Calculated properties

We ran r²SCAN on r²SCAN+rVV10 geometries on a freestanding ZnO thin film with (0001) orientation and 4 cation layers derived from the wurtzite structure (P63mc) ((2×2) cell, OH⁻(ads) on the (+) face, H⁺(ads) on the (−) face, 2 of each per 36 Å²) (remark: not checked against measurements; rough, as the bare film leaves this phase) and found that its H2O adsorption energy per pair of charges placed on the faces, relative to the clean slab (negative if exothermic) is -1.741 eV.
When a substrate-free HfO2 film 8 cation layers thick, cut parallel to the (100) plane of the tetragonal P42/nmc crystal (planes indexed using lattice constants 3.6, 3.6, 5.2 Å, surface oxygen replaced by NH, 1 on each face of the 37 Å² cell) is calculated with PBEsol on r²SCAN+rVV10 geometries (remark: not checked against measurements; the film left that phase as it relaxed, and what it became depends on the search; rough, as the bare film leaves this phase), the reaction energy relative to the bare film per O replaced by NH, with NH3 consumed and H2O released (negative if favorable) is 1.103 eV.
We ran r²SCAN+rVV10 on a freestanding (001)-oriented ZrO2 thin film 6 cation layers thick, cut from the ferroelectric orthorhombic Pca2_1 phase (P along c, 1 F⁻ adsorbed on the P+ surface and 1 F substituting for O on the P− surface per 27 Å²) (remark: not checked against measurements; rough, as the bare film leaves this phase) and found that its total-energy change from the pristine slab per charge pair introduced at the surfaces, with HF as reactant and H2O as product (negative = exothermic) is -2.313 eV.
When a freestanding (011)-oriented Hf0.5Zr0.5O2 thin film 12 cation layers thick, cut from the ferroelectric orthorhombic Pca2_1 phase (polar axis along c, alternating Hf and Zr planes, 1 OH⁻ adsorbed on the positive surface and 1 H⁺ on the negative surface per 37 Å² cell) is calculated with PBEsol on r²SCAN+rVV10 geometries (remark: not checked against measurements; rough, as the bare film leaves this phase), the H2O adsorption energy per pair of charges placed on the faces, relative to the clean slab (negative if exothermic) is -1.325 eV.
We ran PBEsol on r²SCAN+rVV10 geometries on a freestanding GaN thin film with (0001) orientation and 2 cation layers derived from the wurtzite structure (P63mc) (2×2 slab, F⁻ on the positive side and H⁺ on the negative side, each at a coverage of 3 per 35 Å²) (remark: not checked against measurements; rough, as the bare film leaves this phase) and found that its HF adsorption energy per pair of charges placed on the faces, relative to the clean slab (negative if exothermic) is -1.662 eV.